Calculated properties

Within rVV10, a 2D slab of ZnPS3 (P-1, No. 2) (2-layer slab) (remark: doubtful) is found to have a mh* (harmonic average over directions) of 1.423 m₀.
Within r2SCAN+SOC, a neutral missing silicon atom (4-fold site) in Ca2Cu4GaSi3 (P-4m2, No. 115) (supercell of 30 atoms) is found to have an electronic density of states near the Fermi level (within about 0.4 eV) of 0.406 states/eV per atom.
Within PBEsol, the (010) surface of FeGeOS (P212121) (7.2 Å film) is found to have a calculated bandgap energy of 0.0 eV.
The (110) surface of Rb2AcOsO6 (Fm-3m) (12.3 Å film) was studied in PBEsol, where its electronic density of states near the Fermi level (within about 0.2 eV) equals 0.521 states/eV per atom.
A (11-20)-oriented surface of BeHfSi (P63/mmc, No. 194) (d_slab = 7.4 Å) was studied in GAM, where its surface energy per unit area equals 3.0 J/m².
Within PBEsol, a (0001)-oriented surface of Li2ZnSi (P63/mmc, No. 194) (d_slab = 16.3 Å) (remark: doubtful) is found to have a WF of 2.3 eV.
Within PBEsol, a (10-10)-oriented surface of Mn2Ge (P-62m, No. 189) (d_slab = 5.6 Å) is found to have a total magnetic moment per atom of 1.9 μB/atom.
A (11-20)-oriented surface of YCuSi (P-6m2, No. 187) (d_slab = 4.1 Å) was studied in HSE06, where its WF equals 3.5 eV.
Within r2SCAN+D3(BJ)-ATM, a substitutional germanium impurity at the antimony site (5-fold site) in a sheet of InSb2S4F (on 1 of 8 sublattice sites) is found to have a substitutional energy of 0.6 eV.
K3InBr4 (I4/mmm, No. 139) was studied in BEEF-vdW (remark: doubtful: it includes the strain energy of another functional's geometry), where its formation energy from the elements equals -1.7 eV/atom.
Within SevenNet-l3i5 (machine-learned potential), Y3Pd2Al (P4/mmm) is found to have a formation energy from the elements of -0.7 eV/atom.
Within PBEsol, CaPb4Te2Se3 (Cm, No. 8) is found to have an enthalpy of mixing ΔH_mix from the I4/m end members CaPb4Te5 and CaPb4Se5 of 20.83 meV/atom.
Within HSE06, a (11-20)-oriented surface of MgLaPdAg (R3m, No. 160) (d_slab = 9.3 Å) is found to have a calculated bandgap energy of 0.0 eV.
Within r²SCAN, MgCdGa7 (Imm2) is found to have a cell volume per atom of 18 A^3/atom.
Within SOGGA, a thin film exposing the (010) face of MgLa2IrO6 (roughly 8 angstroms thick) is found to have an electronic density of states near the Fermi level (within about 0.2 eV) of 0.377 states/eV per atom, a spin polarization near the Fermi level of -68.81 % and a maximum site-projected spin moment of 0.579 Bohr magnetons.
Within r2SCAN+rVV10, a neutral Mo-on-Ni antisite in NiMoF6 (R-3) (32-atom cell) (remark: doubtful: the result may have an error that comes from the set-up or the analysis) is found to have a maximum site-projected spin moment of 1.909 Bohr magnetons.
Within MS-B86bl, the (010) surface of Sc2CoSi2 (C2/m) (7.8 Å film) (remark: doubtful: it includes the strain energy of another functional's geometry) is found to have a surface energy per unit area of 2.0 J/m².
Within PBEsol, a neutral arsenic antisite on the aluminum site (4-fold site) in In3AlN2As2 (Pm, No. 6) (supercell of 32 atoms) is found to have an electronic density of states near the Fermi level (within about 0.4 eV) of 0.107 states/eV per atom.
matlockite-type BaFCl (P4/nmm) was studied in r²SCAN, where its unit-cell edge length a equals 4.400 Å and its unit-cell parameter c equals 7.228 Å. When it is measured, a = 4.394 Å (PbFCl type).
A (110)-oriented surface of CaBiO2I (Cmcm, No. 63) (d_slab = 15.7 Å) was studied in LDA, where its electron affinity (EA) equals 2.7 eV.
Co substituting for Pt (next to 4 Mg and 8 Pt) in MgPt6Bi (P4/mmm) (1 in 24) was studied in PBEsol, where its substitutional energy equals 0.8 eV.
Within PBEsol, a (110)-oriented surface of In2PBi (I-42d, No. 122) (d_slab = 8.9 Å) is found to have an IP of 4.7 eV.
Within PBEsol, Zr2BiO2 (I4/mmm) is found to have an electronic density of states near the Fermi level (within about 0.4 eV) of 0.331 states/eV per atom.
Within HSE06, a (101)-oriented surface of Ca5PdAg4 (P4/mmm, No. 123) (d_slab = 7.1 Å) (remark: doubtful: it includes the strain energy of another functional's geometry) is found to have a surface energy per unit area of 0.7 J/m².
Within AM05, Na2CdSiS4 (I-42m) is found to have a mh* (harmonic average over directions) of 1.063 m₀.
Within MACE-MPA-0 (machine-learned potential), a neutral manganese antisite on the nickel site (next to 8 Fe and 4 Ni) in MnFe3Ni4 (P2/m, No. 10) (32-atom host supercell, chemical potentials taken from the elemental phases) is found to have a formation energy of 0.5 eV.
Rb2TeSe2 (Cmc21, No. 36) was studied in r²SCAN (remark: doubtful), where its average electron effective mass equals 0.52 m₀.
Within MS-B86bl, a (010)-oriented surface of Ca3Pd2Au (Cmmm, No. 65) (d_slab = 7.4 Å) is found to have an electronic density of states near the Fermi level (within about 0.2 eV) of 0.419 states/eV per atom.
A (101)-oriented surface of U2N2Te (I4/mmm, No. 139) (d_slab = 3.7 Å) was studied in PBEsol, where its surface energy per unit area equals 1.3 J/m².
Within PBEsol, a (110)-oriented surface of TaSi2C3 (Cmc21, No. 36) (d_slab = 14.8 Å) is found to have a surface energy per unit area of 2.5 J/m².
Ni5Zn2As (I4/mmm) was studied in PET-OMat-S (machine-learned potential), where its cell volume per atom equals 12 A^3/atom.
A neutral arsenic antisite on the gold site in LaAuAs (P3m1, No. 156) (supercell of 27 atoms) was studied in HSE06 (remark: doubtful: a reported test of magnetic order or of stability may not show what is said of it), where its electronic density of states near the Fermi level (within about 0.4 eV) equals 0.305 states/eV per atom.